Computed values

Formula; Functional; Remark; Result
film of iridium(111) on LaZn(111); r2SCAN+rVV10; -; "separation work 3.64 J/m²; shortest film–substrate distance 2.55 Å; interfacial contact potential 3.13 eV"
titanium(0001)–calcium fluoride (110) (fluorite type) interface; r2SCAN+rVV10; this method failed a lab check: a work of adhesion's change between two substrates; "ideal work of separation (W_sep) 0.94 J/m²; work of adhesion (limited to the metal's work of cohesion) 0.94 J/m²; contact angle 128 degrees"
film of nickel nitride (0001) on HfRu(111); r2SCAN+rVV10; -; "separation work 4.61 J/m²; shortest film–substrate distance 2.56 Å; interfacial contact potential 2.05 eV"
Fm-3m Ni(100) on P4/nmm PrSF(001); r2SCAN+rVV10; this method failed a lab check: work of separation; separation work 2.12 J/m²
P63/mmc AlTi4N3(0001) on P-4m2 InGaP2(100) [zincblende (110)]; r2SCAN+rVV10; this method failed a lab check: work of separation; separation work 3.13 J/m²
film of cubic lanthanum aluminate (110) on dysprosium oxide (110); r2SCAN+rVV10; -; "separation work 1.67 J/m²; shortest film–substrate distance 2.20 Å; interface dipole potential 1.14 eV"
Pnma NiSi(001) on Cmcm ZrSi2(010); r2SCAN+rVV10; -; "separation work 3.07 J/m²; shortest film–substrate distance 2.35 Å; interfacial contact potential 0.18 eV"
film of Zr₅Ge₃(101̄0) on magnesium germanium phosphide (001); r2SCAN+rVV10; this method failed a lab check: work of separation; separation work 2.95 J/m²
C2/m Ni3Sn4(20-1) on Pnma BaCl2(001); r2SCAN+rVV10; this method failed a lab check: work of separation; separation work 0.45 J/m²
film of titanium diselenide (0001) on Nb₃Te₄(112̄0); r2SCAN+rVV10; -; "separation work 0.30 J/m²; shortest film–substrate distance 2.69 Å; interfacial contact potential 1.05 eV"
film of nickel monoboride (111) on cubic zinc sulfide (110); r2SCAN+rVV10; this method failed a lab check: work of separation; separation work 0.84 J/m²
nickel monoaluminide (110)–nickel monosilicide (011) (MnP type) interface; r2SCAN+rVV10; -; "ideal work of separation (W_sep) 2.81 J/m²; work of adhesion (limited to the metal's work of cohesion) 2.81 J/m²; contact angle 66 degrees; interfacial spacing d 1.70 Å"
film of Ba₂Nb₅O₉(001) on lithium chloride (100); r2SCAN+rVV10; this method failed a lab check: work of separation; separation work 0.57 J/m²
film of lanthanum tristannide (110) on trigonal silica(011̄1); r2SCAN+rVV10; this method failed a lab check: work of separation; separation work 1.27 J/m²
Fm-3m Cu(100) on C2/c LuNbO4(010); r2SCAN+rVV10; this method failed a lab check: work of separation; separation work 0.83 J/m²
film of cadmium oxide (100) on tungsten diselenide (0001); r2SCAN+rVV10; -; "separation work 0.53 J/m²; shortest film–substrate distance 3.02 Å; interface dipole potential 0.06 eV"
film of barium hexafluorostannate (112̄0) on zinc metagermanate (0001); r2SCAN+rVV10; -; "separation work 0.42 J/m²; shortest film–substrate distance 2.17 Å; interface dipole potential -0.15 eV"
film of Mo₃B₂(100) on Bi₂Te₂Se(0001); r2SCAN+rVV10; this method failed a lab check: work of separation; separation work 2.03 J/m²
film of silicon(110) on magnesium niobate (100); r2SCAN+rVV10; -; "separation work 0.84 J/m²; shortest film–substrate distance 1.73 Å; interface dipole potential 2.14 eV"
Im-3 IrAs3(110) on Fm-3m BaF2(110); r2SCAN+rVV10; -; "separation work 0.61 J/m²; shortest film–substrate distance 2.19 Å; interface dipole potential 1.88 eV"
film of terbium arsenide (100) on iron rhodium (100); r2SCAN+rVV10; -; "separation work 3.13 J/m²; shortest film–substrate distance 2.73 Å; interfacial contact potential -0.31 eV"
film of zirconium monotelluride (101̄0) on zinc rhodium oxide (100); r2SCAN+rVV10; this method failed a lab check: work of separation; separation work 1.33 J/m²
film of FeAl₃Si₂(100) on scandium niobate (110); r2SCAN+rVV10; this method failed a lab check: work of separation; separation work 1.28 J/m²
film of monoclinic molybdenum dioxide (101̄) on BaMg₂P₂(0001); r2SCAN+rVV10; this method failed a lab check: work of separation; separation work 0.94 J/m²